First-principles data

Task: estimate the SevenNet-l3i5 (machine-learned potential) result for Lu₂Mn₂O₇ (Fd-3m, No. 227).
Answer: volume 11.0 Å³ per atom